Computed values

| Compound | Space group | Method | Energy separation between the two highest valence bands [eV] |
|---|---|---|---|
| C₁₃H₁₇FO₃S | P2₁, No. 4 | r²SCAN+rVV10 | 0.11 |
| SnHfO₄ | I4₁md, No. 109 | r2SCAN meta-GGA | 0.49 |
| ZnAl₂S₄ (zinc thioaluminate) | I4̄2m, No. 121 | r2SCAN meta-GGA | 0.00 |
| PdRbCsS₂ | Imm2, No. 44 | r²SCAN+rVV10 | 0.59 |
| C₁₃H₁₅ClN₂O₄ | P1̄, No. 2 | r²SCAN+rVV10 | 0.38 |
| AuIrS4 | P2/m | r2SCAN meta-GGA | 0.73 |
| MgCd3(CO3)4 | R-3 | r2SCAN meta-GGA | 0.01 |
| cubic langbeinite Rb₂Cd₂S₃O₁₂ | - | r2SCAN meta-GGA | 0.00 |